Simulation summary

According to harmonic transition-state theory on optB88-vdW//rev-vdW-DF2, the reaction CH3NH* → CH3* + NH* on Si-terminated C54-TiSi2(111) (remark: the same calculation in rev-vdW-DF2 missed its lab check on barriers; a lower minimum than the products' lies just after the saddle) has a lg(k_rev/s⁻¹) at 300 °C, site-normalised, unit coverages of -4.7.
At the harmonic transition-state theory on rev-vdW-DF2 level, the reaction CH2CH2I* → CH2CHI* + H* on Rh(111) (remark: this method missed its lab check on barriers; only an estimate, as no saddle converged; a reactant or product has no intact minimum) shows a lg(k_rev/s⁻¹) at 300 °C, site-normalised, unit coverages of 8.4.
At the harmonic transition-state theory on optB88-vdW//rev-vdW-DF2 level, the splitting of surface-bound Si₂H₆ into 2 surface-bound SiH₃ fragments on molybdenum(110) with a pre-existing oxygen coverage of 10.7 atoms per nm² (slab area 1.12 × 10⁻¹⁴ cm² per cell) (remark: the same calculation in rev-vdW-DF2 missed its lab check on clean surfaces' barriers; the layer rearranges into a higher form than its reference, and a lower one may exist; an adsorbed state may be short-lived; the layer has a lower arrangement that the search missed) shows a lg(k_rev/s⁻¹) at 300 °C, site-normalised, unit coverages of -4.1.
According to harmonic transition-state theory on rev-vdW-DF2, the reaction Ru(C2H5)Cp(CO)2* + O* → Ru(cyclo[CCHCHCHCH])(C2H5)(CO)2* + OH* on Ru(0001) (remark: this method missed its lab check on barriers; a ligand is bound by another atom than usual) has a lg(k_rev/s⁻¹) at 300 °C, site-normalised, unit coverages of -5.2.
At the harmonic transition-state theory on RPBE//rev-vdW-DF2 level, the reaction Si3H8* → SiH3SiH2* + SiH3* on Si-terminated tetragonal MoSi2(112) precovered with 16.9 Si per nm² (slab area 1.24 × 10⁻¹⁴ cm² per cell) (remark: the surface itself rearranges; the layer rearranges into a lower form than its reference; the layer has a lower arrangement that the search missed; counts from the reactant's rearranged layer) shows a lg(k_rev/s⁻¹) at 300 °C, site-normalised, unit coverages of -8.4.
At the harmonic transition-state theory on rev-vdW-DF2 level, the reaction Cu(dmap)* → Cu* + dmap* on Al-terminated θ-CuAl2(001) (dmap: 1-dimethylamino-2-propoxide) (remark: this method missed its lab check on barriers; the surface itself rearranges; the saddle has no imaginary mode on a rigid slab) shows a lg(k_rev/s⁻¹) at 300 °C, site-normalised, unit coverages of 7.8.